First-principles data

tetragonal RhCu<sub>2</sub> intermetallic (#139) by r2SCAN (remark: the magnetic order is undecided) -> total magnetic moment per atom 0.21 Bohr magnetons per atom